DFT results

(101) face of α-cristobalite SiO2 bearing 2.4 –OSi(CH3)3 and 2.4 –OH groups per square nanometer, band of the antisymmetric Si-O stretch of O bonded to two Si (the lower in wavenumber of 2 such; 3 modes per cell), cell area 1.6 nm² by PBEsol (remark: such values missed their lab check in r2SCAN+rVV10; one of several forms of this termination) -> intensity-weighted mean harmonic frequency 1053 cm⁻¹